InP (indium(III) phosphide), defect pair of oxygen replacing phosphorus and carbon replacing phosphorus, lowest-energy configuration for each charge state by DD-r²SCAN → relaxation volume in charge state 0 -33.7 Å^3, biaxial strain coefficient of the defect formation energy ((001) plane, tensile positive), lowest value over all orientations, charge state 0 119 meV/%, maximum dE_f/dε over defect orientations for biaxial tensile strain in the (001) plane, charge state 0 144 meV/%, dE_f/dε for uniaxial stress ∥ [110] (ε > 0 in tension, q = 0, min. over orientations) 25 meV/%, dE_f/dε for uniaxial stress ∥ [110] (ε > 0 in tension, q = 0, max. over orientations) 96 meV/%
BN (boron nitride) [F4̄3m], silicon interstitial defect, in the lowest-energy configuration along its migration path by GGA-PBEsol (remark: a rival form or path lies close; not checked against measurements) → relaxation volume at charge +2, Fermi level at the top of the valence band 18.3 Å^3, Ω_rel for q = +2 with E_F at the conduction-band minimum 19.2 Å^3
cubic calcium fluoride, titanium interstitial defect, in the lowest-energy configuration along its migration path by GGA-PBEsol (remark: not checked against measurements) → relaxation volume at charge +2, Fermi level at the top of the valence band 16.6 Å^3, Ω_rel for q = +2 with E_F at the conduction-band minimum 38.2 Å^3
α-aluminum oxide, defect pair of nitrogen replacing oxygen and calcium replacing aluminum, lowest-energy configuration for each charge state by DD-r²SCAN (remark: not checked against measurements) → relaxation volume at charge -1, Fermi level at the top of the valence band 14.9 Å^3, Ω_rel for q = -1 with E_F at the conduction-band minimum 6.9 Å^3